Simulation summary

compound; symmetry; system; functional; remark; result
zinc-blende GeSi; F-43m; C on Si's site, with the pure elements as reservoirs; HSE06; not checked against measurements; "formation energy with Fermi level in mid gap 2.45 eV; most stable charge with Fermi level in mid gap 0.00 e; formation energy with Fermi level at valence band top (charge 0) 2.45 eV"
anatase TiO2; I41/amd; Ba-on-Ti substitution (Ba(Ti)), using elemental reference phases for the atomic chemical potentials; rev-vdW-DF2 with HSE06 band edges; "not converged with the cell's size; not checked against measurements"; "formation energy with Fermi level in mid gap 7.26 eV; most stable charge with Fermi level in mid gap 0.00 e"
Ge4Se3S; P-1; As-on-S substitution (As(S)), chemically ordered alloy, elemental reservoirs (Δμi = 0 for all species); r²SCAN+rVV10 with HSE06 band edges; not checked against measurements; "formation energy with Fermi level in mid gap 0.95 eV; most stable charge with Fermi level in mid gap -1 e"
HfZrO4; P-1; F-on-O substitution (F(O)), ordered alloy, host site 2i (neighbors: 1 × Hf, 2 × Zr, 1 × O, ⟨d⟩ = 2.20 Å), μi = μi(pure element); rev-vdW-DF2 with HSE06 band edges; not checked against measurements; "formation energy with Fermi level in mid gap -0.79 eV; most stable charge with Fermi level in mid gap 1 e"
ScAl7N8; Cm; Ru on Al's site, an ordered alloy, on the 2a site with 4 N neighbours at a mean 1.91 Å, with the pure elements as reservoirs; rev-vdW-DF2 with HSE06 band edges; not checked against measurements; "formation energy with Fermi level in mid gap 6.10 eV; most stable charge with Fermi level in mid gap 1 e"
wurtzite InN; -; Mg in an interstitial position (Mg(i)), using elemental reference phases for the atomic chemical potentials; r²SCAN with HSE06 band edges; "an unsure finite-size correction; a lower state may be missing; not checked against measurements"; "formation energy with Fermi level in mid gap -1.17 eV; most stable charge with Fermi level in mid gap 2 e"
4H-SiC; P63mc; interstitial Mo, with the pure elements as reservoirs; rev-vdW-DF2 with HSE06 band edges; "a lower state may be missing; not checked against measurements"; "formation energy with Fermi level in mid gap 8.24 eV; most stable charge with Fermi level in mid gap 1 e"
α-quartz GeO2; -; As-on-O substitution (As(O)), using elemental reference phases for the atomic chemical potentials; rev-vdW-DF2 with HSE06 band edges; not checked against measurements; "formation energy with Fermi level in mid gap 3.81 eV; most stable charge with Fermi level in mid gap 1 e"
ferroelectric orthorhombic HfO2; -; K-on-Hf substitution (K(Hf)), using elemental reference phases for the atomic chemical potentials; HSE06; "a hybrid suits this metal reservoir poorly; not checked against measurements"; "formation energy with Fermi level in mid gap 8.41 eV; most stable charge with Fermi level in mid gap -3 e; formation energy with Fermi level at valence band top (charge -1) 14.20 eV; formation energy with Fermi level at valence band top (charge -3) 17.52 eV"
α-GeTe; R3m; I on Te's site, with the pure elements as reservoirs; HSE06; not checked against measurements; "formation energy with Fermi level in mid gap 0.59 eV; most stable charge with Fermi level in mid gap 1 e; formation energy with Fermi level at valence band top (charge +1) 0.22 eV"
diamond cubic Si; -; substitutional Ta impurity (Ta(Si)), using elemental reference phases for the atomic chemical potentials; HSE06; "a hybrid suits this metal reservoir poorly; not checked against measurements"; "formation energy with Fermi level in mid gap 3.60 eV; most stable charge with Fermi level in mid gap 0.00 e; formation energy with Fermi level at valence band top (charge +1) 3.30 eV; formation energy with Fermi level at valence band top (charge 0) 3.60 eV; formation energy with Fermi level at valence band top (charge -1) 4.42 eV"
corundum-type Ga2O3; -; Pt-on-Ga substitution (Pt(Ga)), using elemental reference phases for the atomic chemical potentials; rev-vdW-DF2 with HSE06 band edges; not checked against measurements; "formation energy with Fermi level in mid gap 3.77 eV; most stable charge with Fermi level in mid gap 1 e"
rock-salt MgO; -; C-on-O substitution (C(O)), using elemental reference phases for the atomic chemical potentials; r²SCAN with HSE06 band edges; not checked against measurements; "formation energy with Fermi level in mid gap 10.06 eV; most stable charge with Fermi level in mid gap 0.00 e"
As2Se3; C2/m; Br-on-Se substitution (Br(Se)), 4i Wyckoff site, 3 As neighbours, mean distance 2.62 Å, chemical potentials set to the elemental phases; HSE06; not checked against measurements; "formation energy with Fermi level in mid gap -0.34 eV; most stable charge with Fermi level in mid gap 1 e; formation energy with Fermi level at valence band top (charge +1) -0.85 eV; formation energy with Fermi level at valence band top (charge -1) 0.84 eV"
diamond-cubic Ge; Fd-3m; substitutional Ca impurity (Ca(Ge)), using elemental reference phases for the atomic chemical potentials; rev-vdW-DF2 with HSE06 band edges; "an unsure finite-size correction; not converged with the cell's size; not checked against measurements"; "formation energy with Fermi level in mid gap 0.88 eV; most stable charge with Fermi level in mid gap -2 e"
B3 AlAs; -; Cu-on-Al substitution (Cu(Al)), using elemental reference phases for the atomic chemical potentials; r²SCAN with HSE06 band edges + a polaron self-interaction correction; not checked against measurements; "formation energy with Fermi level in mid gap 2.31 eV; most stable charge with Fermi level in mid gap -1 e"
zinc-blende GaAs; F-43m; Ti in an interstitial position (Ti(i)), using elemental reference phases for the atomic chemical potentials; rev-vdW-DF2 with HSE06 band edges; "a lower state may be missing; not checked against measurements"; "formation energy with Fermi level in mid gap 1.76 eV; most stable charge with Fermi level in mid gap 1 e"
ZnTe; F-43m; Ru on Zn's site, with the pure elements as reservoirs; r²SCAN+rVV10 with HSE06 band edges; not checked against measurements; "formation energy with Fermi level in mid gap 2.91 eV; most stable charge with Fermi level in mid gap -1 e"
normal spinel MgAl2O4; -; Na-on-Mg substitution (Na(Mg)), using elemental reference phases for the atomic chemical potentials; rev-vdW-DF2 with HSE06 band edges; not checked against measurements; "formation energy with Fermi level in mid gap 3.37 eV; most stable charge with Fermi level in mid gap -1 e"
t-ZrO2; -; K in an interstitial position (K(i)), using elemental reference phases for the atomic chemical potentials; rev-vdW-DF2 with HSE06 band edges; "a lower state may be missing; not checked against measurements"; "formation energy with Fermi level in mid gap 4.38 eV; most stable charge with Fermi level in mid gap 1 e"
Al7BN8; Cm; O in an interstitial position (O(i)), chemically ordered alloy, elemental reservoirs (Δμi = 0 for all species); rev-vdW-DF2 with HSE06 band edges; "a lower state may be missing; the guest may have taken a host atom's site; not checked against measurements"; "formation energy with Fermi level in mid gap -1.32 eV; most stable charge with Fermi level in mid gap 0.00 e"
B4C; Cm; interstitial Si, with the pure elements as reservoirs; r²SCAN with HSE06 band edges; "a lower state may be missing; the guest may have taken a host atom's site; not checked against measurements"; "formation energy with Fermi level in mid gap 6.13 eV; most stable charge with Fermi level in mid gap 0.00 e"
bixbyite In2O3; Ia-3; Ag in an interstitial position (Ag(i)), using elemental reference phases for the atomic chemical potentials; HSE06; "a lower state may be missing; not checked against measurements"; "formation energy with Fermi level in mid gap 2.40 eV; most stable charge with Fermi level in mid gap 1 e; formation energy with Fermi level at valence band top (charge +3) 0.33 eV; formation energy with Fermi level at valence band top (charge +2) 0.50 eV; formation energy with Fermi level at valence band top (charge +1) 1.10 eV"
trigonal Te; -; substitutional As impurity (As(Te)), using elemental reference phases for the atomic chemical potentials; rev-vdW-DF2 with HSE06 band edges; "an unsure finite-size correction; not checked against measurements"; "formation energy with Fermi level in mid gap 0.35 eV; most stable charge with Fermi level in mid gap -1 e"